First-principles data

We ran r2SCAN+rVV10 on NbCs$_{2}$Br$_{6}$ [Fm$\bar{3}$m, #225] and found that its electrons per atom (filled shells, Cs 5p) is 6.0, its band centre from the valence band top (filled shells, Cs 5p) is -8.17 eV, its electrons per atom (filled shells, Nb 4d) is 3.7, its electrons per atom (filled shells, Br 4p) is 5.4 and its band centre from the valence band top (filled shells, Br 4p) is -3.10 eV. When Bi10Te3 [R-3m] is calculated with r2SCAN+rVV10, the electrons per atom (filled shells, Bi 6s) is 1.9, the band centre from the Fermi level (filled shells, Bi 6s) is -11.01 eV, the electrons per atom (filled shells, Bi 6p) is 3.0, the band centre from the Fermi level (filled shells, Bi 6p) is -2.87 eV, the electrons per atom (filled shells, Te 5s) is 1.9 and the band centre from the Fermi level (filled shells, Te 5s) is -11.61 eV. We ran DFT-r2SCAN on Y6SnS5 [C2/m] and found that its electrons per atom (filled shells, Y 4d) is 2.1, its electrons per atom (filled shells, Sn 5s) is 1.3, its band centre from the Fermi level (filled shells, Sn 5s) is -7.86 eV, its electrons per atom (filled shells, Sn 5p) is 3.2, its band centre from the Fermi level (filled shells, Sn 5p) is -2.02 eV and its electrons per atom (filled shells, S 3p) is 4.7. We ran r2SCAN+rVV10 on BiBr<sub>6</sub>In<sub>2</sub>Na [P2<sub>1</sub>/c] and found that its electrons per atom (filled shells, Bi 6s) is 2.0, its band centre from the valence band top (filled shells, Bi 6s) is -10.16 eV, its electrons per atom (filled shells, Bi 6p) is 2.0, its electrons per atom (filled shells, In 5s) is 2.0, its band centre from the valence band top (filled shells, In 5s) is -2.18 eV and its electrons per atom (filled shells, In 5p) is 0.8. We ran DFT-r2SCAN on Bi$_{2}$O$_{9}$Se$_{2}$ [P$\bar{1}$, #2] and found that its electrons per atom (filled shells, Bi 6s) is 1.8, its band centre from the valence band top (filled shells, Bi 6s) is -7.65 eV, its electrons per atom (filled shells, Bi 6p) is 1.2, its band centre from the valence band top (filled shells, Bi 6p) is -3.57 eV, its electrons per atom (filled shells, Se 4p) is 1.4 and its band centre from the valence band top (filled shells, Se 4p) is -5.55 eV. When Ag$_{8}$SeS$_{2}$ [C2/m, #12] is calculated with DFT-r2SCAN, the electrons per atom (filled shells, Ag 4d) is 9.8, the band centre from the Fermi level (filled shells, Ag 4d) is -4.22 eV, the electrons per atom (filled shells, Se 4p) is 4.8, the band centre from the Fermi level (filled shells, Se 4p) is -2.79 eV, the electrons per atom (filled shells, S 3p) is 4.9 and the band centre from the Fermi level (filled shells, S 3p) is -3.09 eV. When Cs4USe4 [I-42m] is calculated with r2SCAN+rVV10, the electrons per atom (filled shells, Cs 5p) is 5.9, the band centre from the valence band top (filled shells, Cs 5p) is -8.54 eV, the electrons per atom (filled shells, U 6d) is 2.7, the electrons per atom (filled shells, U 5f) is 2.8, the band centre from the valence band top (filled shells, U 5f) is -0.43 eV and the electrons per atom (filled shells, Se 4p) is 4.9. When Ga$_{7}$Ba$_{12}$O [R$\bar{3}$, #148] is calculated with DFT-r2SCAN, the electrons per atom (filled shells, O 2p) is 5.3 and the band centre from the Fermi level (filled shells, O 2p) is -3.73 eV. We ran DFT-r2SCAN on PtLaSr [P4/mmm, #123] and found that its electrons per atom (filled shells, La 5d) is 2.2, its band centre from the Fermi level (filled shells, La 5d) is -2.29 eV, its electrons per atom (filled shells, La 4f) is 0.2, its band centre from the Fermi level (filled shells, La 4f) is -2.55 eV, its electrons per atom (filled shells, Pt 5d) is 9.1 and its band centre from the Fermi level (filled shells, Pt 5d) is -3.52 eV. We ran DFT-r2SCAN on Zn$_{2}$Cu$_{3}$Y [P6/mmm, #191] and found that its electrons per atom (filled shells, Y 4d) is 2.5, its band centre from the Fermi level (filled shells, Y 4d) is -2.37 eV, its electrons per atom (filled shells, Cu 3d) is 9.8, its band centre from the Fermi level (filled shells, Cu 3d) is -3.15 eV, its electrons per atom (filled shells, Zn 3d) is 9.9 and its band centre from the Fermi level (filled shells, Zn 3d) is -7.61 eV. When monoclinic Na₄CoTeO₆ [P2/c, #13] is calculated with r2SCAN+U, the electrons per atom (filled shells, Co 3d) is 7.2, the band centre from the valence band top (filled shells, Co 3d) is -2.33 eV, the electrons per atom (filled shells, Te 5s) is 0.7, the band centre from the valence band top (filled shells, Te 5s) is -9.36 eV, the electrons per atom (filled shells, Te 5p) is 1.3 and the band centre from the valence band top (filled shells, Te 5p) is -5.38 eV. When PaHgCsBr$_{6}$ [P$\bar{3}$1c, #163] is calculated with r2SCAN+rVV10, the electrons per atom (filled shells, Cs 5p) is 6.0, the band centre from the valence band top (filled shells, Cs 5p) is -8.02 eV, the electrons per atom (filled shells, Hg 5d) is 10, the band centre from the valence band top (filled shells, Hg 5d) is -4.17 eV, the electrons per atom (filled shells, Pa 6d) is 2.6 and the electrons per atom (filled shells, Pa 5f) is 1.6. When AgRu$_{2}$MgY$_{4}$ [R$\bar{3}$m, #166] is calculated with DFT-r2SCAN, the electrons per atom (filled shells, Y 4d) is 2.2, the band centre from the Fermi level (filled shells, Y 4d) is -1.83 eV, the electrons per atom (filled shells, Ru 4d) is 7.6, the band centre from the Fermi level (filled shells, Ru 4d) is -1.66 eV, the electrons per atom (filled shells, Ag 4d) is 9.7 and the band centre from the Fermi level (filled shells, Ag 4d) is -5.52 eV. We ran r2SCAN+rVV10 on ULiRbTe$_{3}$ [Cmcm, #63] and found that its electrons per atom (filled shells, Rb 4p) is 6.0, its band centre from the valence band top (filled shells, Rb 4p) is -11.13 eV, its electrons per atom (filled shells, U 6d) is 2.5, its electrons per atom (filled shells, U 5f) is 2.9, its band centre from the valence band top (filled shells, U 5f) is -0.61 eV and its electrons per atom (filled shells, Te 5s) is 1.7. When GaBaH$_{5}$ [P2$_{1}$, #4] is calculated with DFT-r2SCAN, the electrons per atom (filled shells, Ba 5p) is 6.0, the band centre from the valence band top (filled shells, Ba 5p) is -11.61 eV, the electrons per atom (filled shells, Ga 4s) is 0.9, the band centre from the valence band top (filled shells, Ga 4s) is -6.46 eV, the electrons per atom (filled shells, Ga 4p) is 2.1 and the band centre from the valence band top (filled shells, Ga 4p) is -2.11 eV. When TlS$_{3}$Br [P$\bar{1}$, #2] is calculated with r2SCAN+rVV10, the electrons per atom (filled shells, Tl 6s) is 1.9, the band centre from the valence band top (filled shells, Tl 6s) is -3.56 eV, the electrons per atom (filled shells, Tl 6p) is 0.9, the electrons per atom (filled shells, S 3p) is 4.0, the electrons per atom (filled shells, Br 4p) is 5.4 and the band centre from the valence band top (filled shells, Br 4p) is -1.66 eV. We ran DFT-r2SCAN on Ru$_{2}$Cr$_{2}$N [R$\bar{3}$m, #166] and found that its electrons per atom (filled shells, Cr 3d) is 4.8, its band centre from the Fermi level (filled shells, Cr 3d) is -2.67 eV, its electrons per atom (filled shells, Ru 4d) is 7.2, its band centre from the Fermi level (filled shells, Ru 4d) is -2.91 eV, its electrons per atom (filled shells, N 2p) is 4.1 and its band centre from the Fermi level (filled shells, N 2p) is -6.05 eV. We ran DFT-r2SCAN on Sr2Pd6CuGe [C2/m] and found that its electrons per atom (filled shells, Pd 4d) is 9.5, its band centre from the Fermi level (filled shells, Pd 4d) is -2.67 eV, its electrons per atom (filled shells, Cu 3d) is 9.8, its band centre from the Fermi level (filled shells, Cu 3d) is -2.39 eV, its electrons per atom (filled shells, Ge 4s) is 1.5 and its band centre from the Fermi level (filled shells, Ge 4s) is -9.19 eV. We ran DFT-r2SCAN on TiLu$_{2}$O$_{5}$ [C2/c, #15] and found that its electrons per atom (filled shells, Lu 5d) is 1.2, its band centre from the valence band top (filled shells, Lu 5d) is -2.66 eV, its electrons per atom (filled shells, Lu 4f) is 14, its band centre from the valence band top (filled shells, Lu 4f) is -1.62 eV, its electrons per atom (filled shells, Ti 3d) is 1.9 and its band centre from the valence band top (filled shells, Ti 3d) is -3.10 eV. When HfGd$_{2}$N$_{3}$ [P$\bar{3}$m1, #164] is calculated with DFT-r2SCAN, the electrons per atom (filled shells, N 2p) is 4.1 and the band centre from the Fermi level (filled shells, N 2p) is -4.02 eV. We ran r2SCAN+rVV10 on Ba$_{4}$SbPO [I4mm, #107] and found that its electrons per atom (filled shells, P 3p) is 4.8, its band centre from the valence band top (filled shells, P 3p) is -0.94 eV, its electrons per atom (filled shells, O 2p) is 5.3 and its band centre from the valence band top (filled shells, O 2p) is -2.94 eV. We ran DFT-r2SCAN on NpTl$_{3}$Rb$_{2}$O$_{6}$ [C2/m, #12] and found that its electrons per atom (filled shells, Np 6d) is 1.8, its band centre from the valence band top (filled shells, Np 6d) is -3.80 eV, its electrons per atom (filled shells, Np 5f) is 3.5, its band centre from the valence band top (filled shells, Np 5f) is -2.19 eV, its electrons per atom (filled shells, O 2p) is 4.7 and its band centre from the valence band top (filled shells, O 2p) is -2.26 eV. We ran DFT-r2SCAN on NpInY$_{2}$O$_{8}$ [Cmmm, #65] and found that its electrons per atom (filled shells, Y 4d) is 1.1, its band centre from the valence band top (filled shells, Y 4d) is -2.22 eV, its electrons per atom (filled shells, In 5s) is 0.6, its band centre from the valence band top (filled shells, In 5s) is -4.87 eV, its electrons per atom (filled shells, In 5p) is 0.7 and its band centre from the valence band top (filled shells, In 5p) is -2.73 eV. We ran DFT-r2SCAN on Zn$_{2}$IrLa [R3m, #160] and found that its electrons per atom (filled shells, Zn 3d) is 9.9 and its band centre from the Fermi level (filled shells, Zn 3d) is -7.44 eV. We ran r2SCAN+rVV10 on Sn$_{2}$AcNaBr$_{8}$ [P2/m, #10] and found that its electrons per atom (filled shells, Ac 6d) is 1.6, its electrons per atom (filled shells, Ac 5f) is 0.4, its band centre from the valence band top (filled shells, Ac 5f) is -2.00 eV, its electrons per atom (filled shells, Sn 5s) is 2.0, its band centre from the valence band top (filled shells, Sn 5s) is -4.92 eV and its electrons per atom (filled shells, Sn 5p) is 1.4. When AlZn$_{2}$La$_{6}$ [Immm, #71] is calculated with DFT-r2SCAN, the electrons per atom (filled shells, La 5d) is 2.4, the band centre from the Fermi level (filled shells, La 5d) is -1.15 eV, the electrons per atom (filled shells, La 4f) is 0.1, the band centre from the Fermi level (filled shells, La 4f) is -0.75 eV, the electrons per atom (filled shells, Zn 3d) is 9.9 and the band centre from the Fermi level (filled shells, Zn 3d) is -7.21 eV. We ran DFT-r2SCAN on Na$_{2}$YbMoO$_{8}$P [Ibca, #73] and found that its electrons per atom (filled shells, P 3p) is 1.0, its band centre from the valence band top (filled shells, P 3p) is -5.11 eV, its electrons per atom (filled shells, O 2p) is 4.9 and its band centre from the valence band top (filled shells, O 2p) is -2.31 eV. We ran DFT-r2SCAN on GaAu$_{6}$Ba$_{2}$ [P$\bar{3}$m1, #164] and found that its electrons per atom (filled shells, Ba 5p) is 6.0, its band centre from the Fermi level (filled shells, Ba 5p) is -13.45 eV, its electrons per atom (filled shells, Au 5d) is 9.8, its band centre from the Fermi level (filled shells, Au 5d) is -4.19 eV, its electrons per atom (filled shells, Ga 4s) is 1.5 and its band centre from the Fermi level (filled shells, Ga 4s) is -6.30 eV. We ran DFT-r2SCAN on Co$_{3}$Ho$_{2}$Si$_{5}$ [C2/c, #15] and found that its electrons per atom (filled shells, Ho 5d) is 2.5, its band centre from the Fermi level (filled shells, Ho 5d) is -3.29 eV, its electrons per atom (filled shells, Co 3d) is 8.0, its band centre from the Fermi level (filled shells, Co 3d) is -2.08 eV, its electrons per atom (filled shells, Si 3p) is 2.8 and its band centre from the Fermi level (filled shells, Si 3p) is -4.07 eV. When La4CoInTe [Cmcm] is calculated with DFT-r2SCAN, the electrons per atom (filled shells, Te 5p) is 4.5 and the band centre from the Fermi level (filled shells, Te 5p) is -3.83 eV. We ran DFT-r2SCAN on Sm$_{3}$OSF$_{5}$ [Pm, #6] and found that its electrons per atom (filled shells, Sm 5d) is 1.2, its band centre from the valence band top (filled shells, Sm 5d) is -3.70 eV, its electrons per atom (filled shells, O 2p) is 4.9, its band centre from the valence band top (filled shells, O 2p) is -1.50 eV, its electrons per atom (filled shells, S 3p) is 4.8 and its band centre from the valence band top (filled shells, S 3p) is -0.81 eV. When RbScSe2 [P63/mmc] is calculated with r2SCAN+rVV10, the electrons per atom (filled shells, Rb 4p) is 6.0, the band centre from the valence band top (filled shells, Rb 4p) is -10.96 eV, the electrons per atom (filled shells, Sc 3d) is 1.6, the electrons per atom (filled shells, Se 4p) is 5.0 and the band centre from the valence band top (filled shells, Se 4p) is -1.89 eV.